Calculated properties

formula  space group  method  remark  result
InAlPSb  Pm  r2SCAN  doubtful  hole mass (harmonic mean over directions) 0.377 m_e
orthorhombic Na4Br3Cl  Amm2, No. 38  HSE06  -  hole mass (harmonic mean over directions) 2.189 m_e; highest zone-centre vibration of the computed cell 195.2 cm⁻¹
rhombohedral Sc2MgO4  R3m, No. 160  PBEsol  -  hole mass (harmonic mean over directions) 1.014 m_e; shear modulus (Hill average) 60.48 GPa; Young's modulus (Hill average) 160.0 GPa; elastic constant C11 258.4 GPa; elastic constant C12 156.2 GPa
orthorhombic Tl3NbO4  Imm2, No. 44  optB88-vdW  -  hole mass (harmonic mean over directions) 1.006 m_e
rhombohedral MgCd2Hg2S5  R3m, No. 160  r2SCAN  -  hole mass (harmonic mean over directions) 0.292 m_e
cubic Ge6SiO8  F-43m, No. 216  r2SCAN  -  hole mass (harmonic mean over directions) 3.426 m_e
tetragonal magnesium thioindate (MgIn2S4)  I-4, No. 82  r2SCAN+D3(BJ)  doubtful  hole mass (harmonic mean over directions) 0.604 m_e
ilmenite-type calcium metaplumbate  R-3, No. 148  r2SCAN  doubtful  hole mass (harmonic mean over directions) 2.695 m_e